First-principles data

| compound | case | functional | mean Bader charge of the O bonded to it (before the kick) [e] |
|---|---|---|---|
| monoclinic HfO2(-111) after fluorination to a coverage of 18.3 F/nm² | recoil ejection of HfF5 from the surface, whole HfF5 group kicked away from the surface along its normal, ligands shared with neighbours included, 3 Hf-O and 7 F-Hf surface bonds, Hf 1.78 Å below the topmost atom, 1.31 nm² slab cell at 0 K | DFT (r2SCAN) | -1.28 |